Simulation summary

* reaction Ti(CH3CH(CH3)O)4(NH)* → Ti(CH3CH(CH3)O)3(NH)* + CH3CH(CH3)O* on N/Ti-terminated TiN(100): harmonic transition-state theory on rev-vdW-DF2 (remark: this method missed its lab check on barriers) log10(k$_{f}$/s⁻¹) at 200 °C 2.4, log10(k$_{f}$/s⁻¹) at 300 °C 4.2, log10(k$_{f}$/s⁻¹) at 400 °C 5.5, log10 of the reverse rate constant in s⁻¹ at 300 °C, per site at unit coverages 3.7
* elementary step CH$_{4}$* → CH$_{3}$* + H* at the Ni/Si-terminated (111) surface of NiSi: harmonic transition-state theory on r2SCAN+rVV10//rev-vdW-DF2 (remark: the same calculation in rev-vdW-DF2 missed its lab check on barriers) log10(k$_{f}$/s⁻¹) at 200 °C 0.2, log10(k$_{f}$/s⁻¹) at 300 °C 1.9, log10(k$_{f}$/s⁻¹) at 400 °C 3.2, log10 of the reverse rate constant in s⁻¹ at 300 °C, per site at unit coverages -6.2, log10 γ at 300 °C, γ = reaction probability per gas-surface collision -9.3